Computed values

[r2SCAN meta-GGA] TiV5W4 (P4/mmm): wavelength (dip in reflectance) = 410 nm, reflectance (dip in reflectance) = 52 %
[r2SCAN meta-GGA] Cr1 O6 Pa1 Pb1 (P312): mean electron mass = 1.40 m_e
[HSE06 hybrid DFT] Cd2 O8 Pb3 (C2/m): theoretical least direct gap = 1.46 eV, theoretical band gap with spin-orbit coupling = 1.48 eV, theoretical least direct gap with spin-orbit coupling = 1.48 eV
[HSE06 hybrid DFT] CaVSi4O11 (Pna21): theoretical band gap = 4.8 eV
[r2SCAN meta-GGA] Sc6PdTe2 (P-62m): absorption of a small sphere in water (400 to 700 nm) = 20 μm²/μm³, absorption of a small sphere in water (700 to 1350 nm) = 5.9 μm²/μm³
[r2SCAN meta-GGA] Pd9 Sc1 Y2 (P4/mmm): electrons per atom (filled shells, Y 4d) = 2.0, band centre from the Fermi level (filled shells, Y 4d) = -2.78 eV, electrons per atom (filled shells, Sc 3d) = 1.7, band centre from the Fermi level (filled shells, Sc 3d) = -2.56 eV, electrons per atom (filled shells, Pd 4d) = 9.4, band centre from the Fermi level (filled shells, Pd 4d) = -2.59 eV
[r²SCAN+rVV10] Ba3 Rh1 Zn1 (Pmmn): states at the Fermi level per eV per atom of its element (Ba 5d) = 1.18, states at the Fermi level per eV per atom of its element (Rh 4d) = 0.37, states at the Fermi level per eV per atom of its element (Zn 3d) = 0.009
[r²SCAN+rVV10] C10H26O6P2Sn (P-1): electrons per atom (filled shells, Sn 5s) = 1.0, band centre from the valence band top (filled shells, Sn 5s) = -5.39 eV, electrons per atom (filled shells, Sn 5p) = 1.2, band centre from the valence band top (filled shells, Sn 5p) = -3.62 eV, electrons per atom (filled shells, H 1s) = 0.7, band centre from the valence band top (filled shells, H 1s) = -3.91 eV
[r2SCAN meta-GGA] Al2 Ir1 Nb1 (P4/mmm): energy of formation = -0.7 eV/atom
[r2SCAN meta-GGA] Co1 Ge1 Mn1 Ti1 (F4̄3m): bulk modulus = 221 GPa
[r2SCAN meta-GGA] Mo1 V2 (Fmmm): colour CIELAB (L*) = 81, colour CIELAB (a*) = 0.00, colour CIELAB (b*) = 3, colour CIELAB (C*) = 3
[r²SCAN+U] Cr1 Ni2 O24 P6 V3 (P1): elastic constant (C11) = 219 GPa, elastic constant (C12) = 111 GPa, elastic constant (C13) = 113 GPa, elastic constant (C22) = 239 GPa, elastic constant (C23) = 118 GPa, elastic constant (C33) = 244 GPa
[r²SCAN+rVV10] FrK2Ag3P2 (R-3m): energy above hull = 0.0 meV/atom, density = 5.21 g/cm³, formation energy with spin-orbit coupling = -0.403 eV/atom
[r²SCAN+rVV10] As2 Ni1 Rb2 (Cmcm): mean electron mass = 0.38 m_e
[r2SCAN meta-GGA] Ge2 La6 Ru1 S14 (P3): elastic constant (C15) = -0.4 GPa
[r²SCAN+rVV10] Cu1 I3 Rb1 Tl1 (Cmcm): field gradient Vzz (Rb) = -0.56 ×10²¹ V/m², field gradient's asymmetry (Rb) = 0.54, quadrupole coupling size (Rb) = 1.82 MHz, highest NQR line (Rb) = 0.952 MHz, field gradient Vzz (Tl) = -5.10 ×10²¹ V/m², field gradient's asymmetry (Tl) = 0.39
[r2SCAN meta-GGA] Ni3 Pt4 Sn1 (I4/mmm): net moment = 0.4 μB/atom
[r²SCAN+rVV10] CrSeBr (P3m1): magnetisation = 0.50 T
[r2SCAN meta-GGA] CaZnGeO4 (Cmcm): shear modulus = 41.0 GPa, Young's modulus = 110 GPa, Poisson ratio = 0.35, density = 4.49 g/cm³, hydrostatic bulk modulus = 118 GPa, universal anisotropy index = 2.5
[r2SCAN meta-GGA] ThZn4Ga3 (P4/mmm): quadrupole coupling size (Zn) = 7.62 MHz, highest NQR line (Zn) = 2.18 MHz
[r2SCAN meta-GGA] C2 Ge1 Ti3 (P6₃/mmc): elastic constant (C11) = 377 GPa, elastic constant (C12) = 97.3 GPa, elastic constant (C13) = 97.8 GPa, elastic constant (C33) = 351 GPa, elastic constant (C44) = 139 GPa
[r2SCAN meta-GGA] MgNi3Ga2 (P6/mmm): resistivity times mean free path along worst axis = 30.4 ×10⁻¹⁶ Ω m²
[r2SCAN meta-GGA] Pd1 Rh2 Si2 (P4/mbm): resistivity times mean free path along worst axis = 17.3 ×10⁻¹⁶ Ω m²
[r2SCAN meta-GGA] SrY2Au2 (P4/mbm): states at Fermi level with spin-orbit coupling = 0.88 per eV per atom
[r2SCAN meta-GGA] Am1 O6 Os1 Ra2 (Fm3̄m): theoretical band gap with spin-orbit coupling = 0.00 eV
[HSE06 hybrid DFT] Li2 Pb3 Se6 U1 (C2/m): theoretical band gap = 1.7 eV
[r2SCAN meta-GGA] As4 Mn3 Rh1 (P2/m): shear modulus = 43.7 GPa, Young's modulus = 113 GPa, Poisson ratio = 0.29, density = 6.81 g/cm³, hydrostatic bulk modulus = 90.1 GPa, universal anisotropy index = 0.47
[r2SCAN meta-GGA] Ba1 Pb3 Pt1 (I4mm): resistivity times mean free path along worst axis = 29.6 ×10⁻¹⁶ Ω m²
[r²SCAN+rVV10] C₈H₇N₃ (P2₁/c): theoretical band gap = 2.7 eV
[r²SCAN+rVV10] Cd6 Eu11 Sb12 (C2/m): sizes of spin moments (with spin-orbit coupling, Eu) = 6.84 μB, net spin moment (with spin-orbit coupling) = 76.61 μB per formula unit
[r²SCAN shifted to the HSE06 gap] Ag1 Al1 O4 Si1 (R3c): refractive index at long wavelengths = 1.50, electronic permittivity = 2.26, refractive index at 589 nm = 1.52, birefringence at long wavelengths = 0.013, birefringence at 589 nm = 0.015, Abbe number = 54
[r2SCAN meta-GGA] CaLaPdAu (F-43m): theoretical band gap = 0.0 eV